PBEsol predicts that a (11-20) slab of hexagonal GaNiPtSc (P-6m2) (6.2 Å film) has an E_vac − EF of 4.3 eV.
r²SCAN predicts that a substitutional Te impurity at the As site (Te_As) in NiAs-type aluminum arsenide (P63/mmc) (1 in 18) (remark: doubtful) has an electronic DOS in a window of about ±0.4 eV centered on the Fermi energy of 0.113 states/eV per atom.
r²SCAN predicts that Ta3NbPd8 (Immm) has a bulk modulus B0 of 221 GPa.
HISS gives a (010) slab of orthorhombic CuRh5Y6 (Cmmm) (14.3 Å film) an E_vac − EF of 3.4 eV.
PBEsol predicts that a (100) slab of monoclinic Bi2Mg (C2/m) (10.2 Å film) has an E_vac − EF of 4.3 eV.
HSE06 predicts that a substitutional Cu impurity at the Mn site (Cu_Mn) (site 1 of 2) in monoclinic CMn2ScSi2Y (Cm) (1 in 8) has an electronic DOS in a window of about ±0.4 eV centered on the Fermi energy of 0.396 states/eV per atom, a spin polarisation near the Fermi level of 7.26 %, a total magnetic moment per cell of 19.13 μ_B and a largest atomic spin magnetic moment of 3.014 μ_B.
MACE-MPA-0 (machine-learned potential) gives a neutral vacant Ba site (Va_Ba) in tetragonal Ag2Al2Ba (I4/mmm) (25-atom cell, from the pure elements) a defect formation energy of 2.8 eV.
r²SCAN gives a (100) slab of tetragonal Al5Pd2Zr (I4/mmm) (8.2 Å film) an avg. NN distance rNN of 2.591 Å, a slab thickness d between the centres of the outermost atoms of 6.251 Å and a shortest interatomic contact of 2.470 Å.